Simulation summary

Q: What does r2SCAN meta-GGA give for monoclinic lead iodate (Pb(IO$_3$)$_2$) in P2$_1$/c, No. 14?
A: The electron DOS mass m$_{de}$ is 3.5 m_0, the effective density of states in the conduction band at 300 K is 1.6e+20 per cm³, the CB1–CB2 separation is 0.00 eV, the hole effective mass m$_p$* is 3.2 m_0, the hole DOS effective mass is 3.9 m_0 and the valence band effective density of states N$_v$ at 300 K is 1.9e+20 per cm³.

Task: estimate the r2SCAN+rVV10 result for monoclinic FrPdPo in C2/m, No. 12.
Answer: Im ε$_{inter}$ at ħω = 3 eV 3.7 and Im ε$_{inter}$ at ħω = 5 eV 4.7

Q: What does HSE06 hybrid DFT give for trigonal Cs$_3$BaGe$_2$Br$_9$ in P-3m1, No. 164?
A: The theoretical band-gap energy is 2.86 eV.

Q: What does r2SCAN meta-GGA give for orthorhombic TiV$_{14}$Mo in Cmmm, No. 65?
A: The Ti 3d contribution to N(E$_F$) in states per eV per Ti atom is 1.18, the V 3d contribution to N(E$_F$) in states per eV per V atom is 1.16 and the Mo 4d contribution to N(E$_F$) in states per eV per Mo atom is 0.53.

Task: estimate the r2SCAN meta-GGA result for the Mössbauer signal from 193Ir nuclei in hexagonal IrZn in P-6m2, No. 187.
Answer: Ir Mössbauer isomer shift with respect to iridium metal -0.42 mm/s

Task: estimate the r2SCAN meta-GGA result for SrHf3N4 in P63/mmc.
Answer: Sr 4d contribution to N(E$_F$) in states per eV per Sr atom 0.21, Hf 5d contribution to N(E$_F$) in states per eV per Hf atom 0.34 and N 2p contribution to N(E$_F$) in states per eV per N atom 0.065

Q: What does r2SCAN meta-GGA give for triclinic SrBi$_2$B$_4$O$_{10}$ in P-1, No. 2?
A: The elastic stiffness constant C$_{24}$ is -7.8 GPa, the elastic stiffness constant C$_{25}$ is -6.6 GPa, the elastic stiffness constant C$_{26}$ is -10.0 GPa, the elastic stiffness constant C$_{34}$ is 5.4 GPa, the elastic stiffness constant C$_{35}$ is 0.4 GPa and the elastic stiffness constant C$_{36}$ is -8.5 GPa.

Q: What does r2SCAN+rVV10 give for orthorhombic SrAgBi in Pnma, No. 62?
A: The solar absorptance α$_s$ (opaque) is 54 %, the visible light transmission (VLT) through a 10 nm film is 19 %, the spectral width of the indefinite-permittivity range is 0.00 eV and the avg. Im ε$_{inter}$ for λ from 800 to 2500 nm is 6.6.

Q: What does r2SCAN+U give for tetragonal Ba$_2$V$_2$O$_5$ in P4/mmm, No. 123?
A: The Im ε$_{inter}$ at ħω = 3 eV is 2.7 and the Im ε$_{inter}$ at ħω = 5 eV is 2.3.

Task: estimate the r2SCAN meta-GGA result for Nb2CuGa3 in P63/mmc.
Answer: mean Bader charge on niobium atoms 0.68 e, mean Bader charge on copper atoms -0.46 e and mean Bader charge on gallium atoms -0.30 e

Task: estimate the r2SCAN meta-GGA result for Cu(O2)(SeO3) in P212121.
Answer: average atomic basin volume of copper from Bader analysis 12.1 Å3, average atomic basin volume of selenium from Bader analysis 15.6 Å3 and average atomic basin volume of oxygen from Bader analysis 14.8 Å3

Q: What does r2SCAN meta-GGA give for Ac2PH2I in P-3m1?
A: The 6d orbital population per Ac atom (occupied states) is 1.9, the 5f orbital population per Ac atom (occupied states) is 0.4, the band center ε_5f − E$_{VBM}$ of occupied Ac states is -1.69 eV, the 3p orbital population per P atom (occupied states) is 3.8, the band center ε_3p − E$_{VBM}$ of occupied P states is -0.79 eV and the 1s orbital population per H atom (occupied states) is 1.1.